Computed values

| formula | symmetry | experimental value | functional | result |
|---|---|---|---|---|
| 4H-tin disulfide | P63mc, No. 186 | SnS2 (CdI2 type, P-3m1): size of the birefringence = 0.69 (single crystal, at 690 nm); SnS2 (P-3m1): refractive index = 2.16 (along c), electronic permittivity = 5.7 (along c, infrared reflectivity) | r²SCAN+rVV10 shifted to the HSE06 gap | static index of refraction (electronic only) 2.63; ε∞ 6.94; 589 nm refractive index 2.83; optical anisotropy Δn in the long-wavelength limit 0.122; Δn(589 nm) 0.107; E_onset (direct absorption, α = 1/μm) 2.73 eV |
| monoclinic SiSeS | C2/m, No. 12 | - | r²SCAN+rVV10 shifted to the HSE06 gap | static index of refraction (electronic only) 2.17; ε∞ 4.73; 589 nm refractive index 2.25; optical anisotropy Δn in the long-wavelength limit 0.286; Δn(589 nm) 0.319; Abbe number 21 |
| orthorhombic PdCdMgO4 | Imma, No. 74 | - | r²SCAN shifted to the HSE06 gap | static index of refraction (electronic only) 2.34; ε∞ 5.48; 589 nm refractive index 2.51; optical anisotropy Δn in the long-wavelength limit 0.221; Δn(589 nm) 0.254; E_onset (direct absorption, α = 1/μm) 2.63 eV |
| tetragonal YRbSe4 | P4/nbm, No. 125 | - | r²SCAN+rVV10 shifted to the HSE06 gap | static index of refraction (electronic only) 2.57; ε∞ 6.60; 589 nm refractive index 2.85; optical anisotropy Δn in the long-wavelength limit 0.539; Δn(589 nm) 0.745; E_onset (direct absorption, α = 1/μm) 2.46 eV |
| monoclinic C6H4Br2ClN | P21/c, No. 14 | - | r²SCAN+rVV10 shifted to the HSE06 gap | static index of refraction (electronic only) 1.88; ε∞ 3.54; 589 nm refractive index 1.94; optical anisotropy Δn in the long-wavelength limit 0.356; Δn(589 nm) 0.402; Abbe number 21 |
| orthorhombic Cu2TlBr2Cl | Cmcm, No. 63 | - | r²SCAN+rVV10 shifted to the HSE06 gap | static index of refraction (electronic only) 2.09; ε∞ 4.37; 589 nm refractive index 2.17; optical anisotropy Δn in the long-wavelength limit 0.094; Δn(589 nm) 0.115; Abbe number 19 |
| triclinic Fe2AgI2Br6 | P-1, No. 2 | - | r²SCAN+U+rVV10 shifted to the HSE06 gap | static index of refraction (electronic only) 2.79; ε∞ 7.76; 589 nm refractive index 2.19; optical anisotropy Δn in the long-wavelength limit 1.638; Δn(589 nm) 0.583; E_onset (direct absorption, α = 1/μm) 1.10 eV |
| orthorhombic PaSr2CsO5 | Immm, No. 71 | - | r²SCAN shifted to the HSE06 gap | static index of refraction (electronic only) 1.85; ε∞ 3.41; 589 nm refractive index 1.88; optical anisotropy Δn in the long-wavelength limit 0.063; Δn(589 nm) 0.067; Abbe number 42 |
| Cs3Mg2Br7 | I4/mmm | - | r²SCAN+rVV10 shifted to the HSE06 gap | static index of refraction (electronic only) 1.77; ε∞ 3.15; 589 nm refractive index 1.81; optical anisotropy Δn in the long-wavelength limit 0.003; Δn(589 nm) 0.004; Abbe number 35 |
| orthorhombic TaCuSe3 | Pnma, No. 62 | - | r²SCAN shifted to the HSE06 gap | static index of refraction (electronic only) 3.64; ε∞ 13.2; 589 nm refractive index 3.20; optical anisotropy Δn in the long-wavelength limit 0.825; Δn(589 nm) 1.108; E_onset (direct absorption, α = 1/μm) 0.85 eV |
| monoclinic AuO | P21/c, No. 14 | - | r²SCAN+rVV10 shifted to the HSE06 gap | static index of refraction (electronic only) 3.51; ε∞ 12.3; 589 nm refractive index 4.42; optical anisotropy Δn in the long-wavelength limit 1.853; Δn(589 nm) 2.947; E_onset (direct absorption, α = 1/μm) 1.23 eV |
| rhombohedral YHo3Li4S8 | R-3m, No. 166 | - | r²SCAN shifted to the HSE06 gap | static index of refraction (electronic only) 2.32; ε∞ 5.39; 589 nm refractive index 2.44; optical anisotropy Δn in the long-wavelength limit 0.094; Δn(589 nm) 0.115; Abbe number 15 |